orthorhombic O₄Sc₂Sn (Pnma) by r2SCAN meta-GGA -> energy of formation -2.99 eV/atom
tetragonal O₄Pb₂Ti (P4₂/mbc) by r2SCAN with independent particles and HSE06's gap -> Abbe number 11.8, spread of the onset of absorption between polarisations 0.02 eV, electronic permittivity by independent particles 5.59, limiting solar efficiency of a film 500 nm thick 3.8 %, absorption coefficient at 589 nm 0.00 per μm